monoclinic Ag8In3Sr3 [C2/m], neutral strontium vacancy defect (17-fold site), 28-atom supercell, elemental reference states by r²SCAN+D3(BJ)-ATM (remark: doubtful: it includes the strain energy of another functional's geometry) -> E_f 3.04 eV
hexagonal Mo3Ni2O8 [P63mc], lithium-on-nickel substitution (6-fold site), substituted fraction x = 1/4 by TASK (remark: doubtful: the cells may differ in a second way, such as a distortion that only some of them made, so their differences needn't come from the stated change) -> largest atomic spin magnetic moment 1.724 μ_B
monoclinic BrCoTe [Cm] by PBEsol+DMFT -> max. long-lived d moment (PM state) 0.033 μ_B, maximum short-time (τ = 0) d-shell moment 1.359 μ_B
Pt2SSe2Te [Pm], As substituting for Te (site 2 of 2), 1 in 4 by r²SCAN+D3(BJ) -> DOS within ~0.4 eV of EF 0.196 states/eV per atom
tetragonal C2CaCoFe [I-4m2], zirconium-on-calcium substitution, substituted fraction x = 1/5 by TM (remark: doubtful: it includes the strain energy of another functional's geometry) -> ΔE_sub 0.24 eV
NpNi2Ge2 [I4/mmm], (100) surface, 6.0 Å film by PBEsol (remark: not the ground state) -> workfunction 4.00 eV
monoclinic CdMgSe2 [Cm] by HSE06 -> computed band-gap energy 2.42 eV
TaMoN [P4/nmm], (110) surface, 6.5 Å film by SevenNet-l3i5 (machine-learned potential) -> specific surface energy 2.28 J m⁻²